Calculated properties

| formula | system | functional | remark | E − E(AbBcBbA BcCaCcB) [meV per unit cell] | spacing of the atomic planes bounding the van der Waals gap [angstrom] |
|---|---|---|---|---|---|
| parallel bilayer of WSi2N4 in AbBcBbA AbBcBbA stacking | ε$_{biaxial}$ = -2%, registry given bottom first, anions in caps | optB86b-vdW | not checked against measurements | 51.83 | 3.424 |